First-principles data

Crystal  Space group  expt.  Method  Formation energy [eV per atom]
Nb3Pd  Cmmm  -  DFT (r2SCAN)  -0.17
ZnMoN₂  P6₃mc  -  r²SCANh  -0.42
Li2PbO3  C2/c  -  hybrid DFT (HSE06)  -1.42
Pr₆P₅  C2/m  -  DFT (r2SCAN)  -1.62
CaIr₂Ga₂  Fddd  -  DFT (r2SCAN)  -0.66
Ti₂V₂C₃  C2/m  -  DFT (r2SCAN)  -0.82
alpha-magnesium pyrovanadate  -  Mg2V2O7 (phase not stated): formation enthalpy = -2842.2 kJ/mol, or -2.6779 eV/atom (298 K)  r²SCAN+rVV10  -2.82
V₈Sn  I4/mmm  -  r²SCAN+rVV10  -0.04